r2SCAN gives Ga substituting for Zn in Rh2NiZn4 (space group I4/mmm) (1 in 16) a density of states N(E) averaged over approximately EF ± 0.4 eV of 0.232 states/eV per atom. HISS predicts that a (001) thin film of Sc5Si2Te2 (about 11 Å thick (on the ordered crystal's own axes)) has a WF of 2.78 eV. HSE06 gives Se on the Te site in CsTe (space group Pbam) (1 in 16) a substitution energy of -0.07 eV. HSEsol gives the (100) facet of Pt7SnSb2 (space group I4/mmm) (7.9 Å film) a density of states N(E) averaged over approximately EF ± 0.2 eV of 0.332 states/eV per atom. r2SCAN+rVV10 predicts that the (0001) facet of Fe6ZrGe4 (space group R-3m) (13.1 Å film) (remark: not the ground state) has a total magnetic moment per atom of 1.51 μB/atom. BLYP predicts that Sn substituting for Ni in ilmenite NiTiO3 (space group R-3) (25% Sn) (remark: not the ground state) has a total magnetization of the cell of 5.998 μB and a largest on-site spin moment of 1.522 μB. PBEsol gives the (100) surface of W4Mn (space group I4/m) (6.9 Å film) a surface energy per unit area of 3.71 J m⁻². vdW-DF3-opt2 predicts that the (001) surface of Ca2ZnO3 (space group Immm) (14.5 Å film) has a valence band maximum below the vacuum level of 3.30 eV. r2SCAN predicts that Li2NbO3 (space group C2/m) has a unit-cell parameter a of 5.215 Å, a lattice parameter b of 8.828 Å and a lattice parameter c of 5.223 Å. HISS predicts that Sr2Ca4La (space group P3m1) has a density of states N(E) averaged over approximately EF ± 0.2 eV of 1.058 states/eV per atom. PBEsol gives Li2HCl (space group R-3m) a B0 of 34 GPa. HSE06 gives a (110) film of Sc2CoGa (about 9 Å thick, with Cu for the outermost Ga) a WF of 3.52 eV. r2SCAN gives Ir2CoGe4 (space group C2/m) a density of states N(E) averaged over approximately EF ± 0.2 eV of 0.428 states/eV per atom. BLYP gives Ba3MnN3 (space group P63/m) a total magnetic moment per atom of 0.15 μB/atom. r2SCAN gives a neutral Sr vacancy (next to 4 As, 2 P and 8 Pd) in Sr2Pd3AsP2 (space group Immm) (32-atom cell) a density of states N(E) averaged over approximately EF ± 0.4 eV of 0.414 states/eV per atom. HSE03 predicts that the (100) facet of CrPd8 (space group I4/mmm) (8.2 Å film) (remark: not the ground state; doubtful: it includes the strain energy of another functional's geometry) has a surface energy per unit area of 1.56 J m⁻². LDA predicts that the (100) surface of MgLaPd2Al (space group P4/nmm) (12.8 Å film) has a density of states N(E) averaged over approximately EF ± 0.2 eV of 0.673 states/eV per atom. SevenNet-l3i5 (machine-learned potential) predicts that Zn substituting for Li in LiMgH3 (space group R-3) (1 in 8) has a substitution energy of 1.61 eV. LDA predicts that the (11-20) facet of FeCo3Pd2 (space group P3m1) (6.5 Å film) (remark: doubtful: it includes the strain energy of another functional's geometry) has a surface energy per unit area of 2.63 J m⁻². WC predicts that CaSc4Zn5 (space group P4/mmm) has a density of states N(E) averaged over approximately EF ± 0.2 eV of 0.838 states/eV per atom. LDA gives Zr3PdPtNiAl3 (space group P-6) (remark: doubtful: it includes the strain energy of another functional's geometry) a heat of formation of -0.84 eV per atom. r2SCAN gives the (100) facet of ZrPd6Au2 (space group C2/m) (4.2 Å film) a surface energy per unit area of 1.68 J m⁻². PET-OMat-S (machine-learned potential) predicts that Sb on the Cr site (site 1 of 2) in Cr3C2 (space group Cmcm) (1 in 18) has a substitution energy of 6.09 eV. LDA gives NbW2S3Se3 (space group P3m1) a density of states N(E) averaged over approximately EF ± 0.4 eV of 0.264 states/eV per atom. N12 predicts that a neutral Cs vacancy in Cs2UO2Cl4 (space group C2/m) (36-atom cell) has a computed largest gap near EF of 2.070 eV and a computed HOMO-LUMO energy gap ΔEHL of 0.000 eV. r2SCAN predicts that H on the O site in stishovite (SiO2) (6.25% H) has a unit-cell parameter a of 4.210 Å, a lattice parameter c of 2.689 Å, a mean dopant-site bond length (CN = 3) of 1.843 Å and a per-atom volume change ΔV/V0 of 1.912 %. r2SCAN gives Ag2AuVS4 (space group I-42m) (remark: without LO-TO splitting) a highest-frequency Γ mode without LO–TO splitting of 434 cm⁻¹. r2SCAN predicts that the (11-20) surface of Cr4InAlC2 (space group P-6m2) (7.2 Å film) (remark: doubtful: it includes the strain energy of another functional's geometry) has a surface energy per unit area of 1.64 J m⁻². r2SCAN+D3(BJ)-ATM gives Al on the Cd site (site 3 of 4) in Cd4Hg3Te7 (space group C2) (1 in 8) a computed largest gap near EF of 0.239 eV and a computed HOMO-LUMO energy gap ΔEHL of 0.000 eV. PBEsol predicts that a neutral Rh-on-Sn antisite defect in RhPtPdSn (space group Pmmm) (32-atom cell) has a density of states N(E) averaged over approximately EF ± 0.4 eV of 0.961 states/eV per atom. rev-vdW-DF2 gives the (001) surface of Rh2B (space group Pnnm) (9.4 Å film) a density of states N(E) averaged over approximately EF ± 0.2 eV of 1.098 states/eV per atom. LDA predicts that In2Ga4PAs5 (space group Cm) has a computed HOMO-LUMO energy gap ΔEHL of 0.052 eV.